Calculated properties

We ran ωB97M-V//ωB97X-D3(BJ) on the gas-phase ion-pair formation e⁻ + NbOCl3 → NbCl3⁺ + O⁻ + e⁻ (remark: not checked against measurements) and found that its thermochemical threshold energy at 0 K is 13.93 eV.